Calculated properties

| crystal | space group | system | functional | remark | result |
|---|---|---|---|---|---|
| Pd2Si | P-62m | Na on Si's site, the lowest of the inequivalent sites, rich limits set by the pure elements or spontaneous vacancies, ignoring other compounds | r2SCAN | not checked against measurements | defect formation energy of dissolved Na, Pd-rich chemical potentials, bulk Na reference -0.35 eV; defect formation energy of dissolved Na, Si-rich chemical potentials, bulk Na reference 1.73 eV |
| amorphous In-Ga-Zn oxide (In:Ga:Zn = 3:1:2) | - | O atom (bonded to 2 In, 1 Ga and 1 Zn; to 1 In, 1 Ga and 1 Zn without the defect; 3.19 Å from the defect) at interstitial H (charge +1; as a hydroxyl; nearest metals Ga at 2.3 Å, In at 2.7 Å, In at 2.7 Å, In at 2.9 Å and In at 2.9 Å) | r2SCAN | not checked against measurements; a learned potential made the glass; includes a lasting rearrangement of the glass; without the cell's charged background, about 0.2 eV higher per unit of positive charge; with the core hole its sign may differ | initial-state ΔBE(O 1s) vs. the O mean in the defect-free film -0.34 eV; initial-state ΔBE(O 1s) vs. the same atom without the defect -0.11 eV |
| α-cristobalite SiO₂ (101) with silanol number αOH = 4.9 nm⁻² (single silanols) | - | C atom (in a molecule with no bond to the surface; bonded to 2 H, O and C; one of 2 alike) of intact adsorbed ethylene glycol, adsorbate coverage of 0.61 per nm² | PBEsol ΔSCF on r2SCAN+rVV10 geometries | not checked against measurements | core-level C 1s binding-energy shift (relative to C bonded to 2 H, O and C in gaseous glycol, a mean over 2 such atoms) 0.09 eV |
| amorphous 1:4:1 indium-gallium-zinc oxide | - | O atom (neighbours Ga at 1.87 Å (which has 4 O), Ga at 1.92 Å (4 O), In at 2.19 Å (5 O); 2.87 Å from the defect) at an O vacancy (charge +1; the missing O was bonded to 3 Ga; nearest metals Ga at 1.8 Å, Ga at 2.1 Å, Ga at 3.0 Å, Zn at 3.1 Å and Ga at 3.5 Å) | HSE06 on r2SCAN geometries | not checked against measurements; a learned potential made the glass; this form is never the stable one in HSE06 | A_iso(¹⁷O) -62.0 MHz; principal ¹⁷O hyperfine coupling constant of smallest magnitude -55.0 MHz; principal ¹⁷O HFCC (middle in magnitude) -55.3 MHz; principal ¹⁷O hyperfine coupling constant of largest magnitude -75.7 MHz |
| amorphous 1:1:2 indium-gallium-zinc oxide | - | Zn atom (with a share of the trapped electrons; neighbours O at 1.98, 2.00 and 2.22 Å; nearest metal In at 2.67 Å; 1.42 Å from the defect) at an O vacancy with one H 3.7 Å away (charge -1; as H on metal; the missing O was bonded to 2 Ga and 1 Zn; the metals nearest to the vacant site are Zn at 1.4 Å, In at 1.9 Å, Zn at 2.3 Å, Ga at 3.0 Å and Zn at 3.3 Å) | LAK ΔSCF on r2SCAN geometries | not checked against measurements; a learned potential made the glass; metals trap two of the electrons, and in HSE06 such forms are almost never as stable as charge +1; without the cell's charged background, about 0.2 eV higher per unit of positive charge | Zn 2p core-level shift (CLS) from the mean Zn binding energy in the pristine film 0.11 eV |
| [Zr(HPO₄)₂(OH)(H₂O)₂]⁻(aq) | - | pentagonal bipyramidal, singlet, ligand bound by 4 phosphoryl O, protonated at phosphoryl O ×2; ligand, in any protonation state: phosphate | ωB97M-V/SMD//B3LYP-D4 with 12 explicit outer waters | - | intrinsic atomic orbital charge summed over the explicit outer waters -0.02 e |
| Si₃H₈ on Si-terminated C54 TiSi₂(111) with preadsorbed CH₃CH(CH₃)O (4.4 nm⁻²) | - | A = 1.36 nm² | rev-vdW-DF2 | this method missed its lab check on clean surfaces; the surface itself rearranges; the layer rearranges into a lower form than its reference; an adsorbed state may be short-lived; it may split as it lands; the search may have missed a lower arrangement of the layer | adsorption energy E_ads (negative = bound) -0.34 eV |
| an extra Ir atom in amorphous SiOₓ with x = 1.75 | - | charge -1, mean over cells' lowest sites | r2SCAN | this method missed its lab check; the glass is a bond-switching model | separation of the iridium atom from its closest neighbor 2.24 angstrom |
| aqueous-phase deprotonation step [Pb(C₂H₆O₇P₂)(H₂O)₃] → [Pb(C₂H₅O₇P₂)(H₂O)₃]⁻ + H⁺ | - | ligand, in any protonation state: 1-hydroxyethane-1,1-diphosphonate | ωB97M-V/SMD//B3LYP-D4 with no outer waters and a literature proton hydration energy | this method missed its lab check; the method's mean absolute error on like measurements is 4.1 log units | acid ionization constant (pK_a) at 25 °C 5.7; ΔG° of reaction at 25 °C 32.7 kJ mol⁻¹ |
| [Ru(C₂O₄)₂(OH)(H₂O)]²⁻(aq) | - | octahedral, doublet, ligand bound by 4 carboxyl O; ligand, in any protonation state: oxalate | ωB97M-V/SMD//B3LYP-D4 with no outer waters | - | IAO charge on Ru 1.30 e; mean intrinsic atomic orbital charge per oxalate ligand -1.47 e; q_IAO(H2O ligand) 0.17 e; net IAO charge on coordinated hydroxide -0.54 e; IAO partial charge of the most positively charged hydrogen atom 0.439 e; atomic spin population of ruthenium 0.87 |
| substitutional hafnium on an palladium site in a-Pd₈₀Si₂₀ | - | site average | RPBE on r2SCAN geometries | not checked against measurements; a learned potential made the glass; sites were chosen for an easy hop of the host's atom | energy barrier for hopping into an adjacent Pd vacancy 0.44 eV |
| amorphous In-Ga oxide (In:Ga = 1:2) | - | O atom (neighbours Ga at 1.88 Å (which has 5 O), Ga at 1.92 Å (5 O), In at 2.06 Å (5 O)), defect-free, quenched sample 8, 1 eV broadening, energy scale calibrated to ZnO's measured peak | r2SCAN with half a core hole | such values missed their lab check; a learned potential made the glass | O K-edge absorption threshold (taken at a cross-section of 0.25 Mb) 532.38 eV; E_centroid (O K-edge XAS, 528–548 eV) 539.42 eV; energy position of peak 1 of 4 in the O K-edge X-ray absorption near-edge structure 534.7 eV; O K-edge absorption peak energy (2nd of 4 peaks) 537.2 eV; hν at O K-edge XAS peak 3 of 4 540.6 eV; energy position of peak 4 of 4 in the O K-edge X-ray absorption near-edge structure 547.0 eV |
| single Ru adatom on the Cu(100) surface alloy with 25 at.% Sn in the outermost layer | - | - | PBEsol | the same calculation in r2SCAN+rVV10 missed its lab check on metal adatoms; the adatom is metastable, as it's lower once it enters or rearranges the surface; the adatom is partly embedded, or the surface buckles under it; the added element's arrangement is assumed | adsorption energy relative to the free atom (negative = bound) -4.487 eV |
| non-crystalline La₂Si₂O₇ | - | reaction La-O + HCl → La-Cl + H-O of one molecule with one La-O bond, single 2.43 Å bond chosen for low ETS, 9 O around the attacked La, 1 Si and 2 La around the leaving O, whose other bonds make 103° and 110° with this one | r2SCAN+rVV10 | this method missed its lab check on reaction energies; a learned potential made the glass; other bonds change too; the search is unsure in glasses with a metal; the molecule falls apart with no barrier; the attacked bond doesn't fully break | reaction energy relative to the gas-phase molecule and the pristine glass (negative = exothermic) -1.45 eV |
| orthorhombic (Pca2_1) Hf₀.₅Zr₀.₅O₂(001) ferroelectric capacitor with Ta-terminated TaN(111) electrodes at zero bias | - | 8 cation planes thick, ordered alloy, rock-salt TaN strained to fit the film, abrupt single-domain model, polarization counted from cubic fluorite, with 1/2 O removed and 1/2 N added for each outermost cation at its top interface, polarized away from the top interface | spin-polarized r2SCAN+rVV10 on geometries relaxed without spin | not checked against measurements; an electrode reconstructed; an electrode reconstructed in the reference capacitor; includes any change in the interface's reconstruction | energy change from the stoichiometric interface (relative to O2 and N2 at 0 K, uncorrected) 0.95 eV per O replaced |
| MoP | P-6m2, No. 187 | vacancy-mediated migration of Cd, substitutional on the P site, paired with V_P | PBEsol on r2SCAN geometries | not checked against measurements; activation energies built on it missed their lab check | Em in the (001) plane 1.81 eV; upper bound on the 3D migration barrier 4.63 eV; energy of the highest solute–vacancy exchange transition state above the lowest-energy solute–vacancy pair 1.75 eV |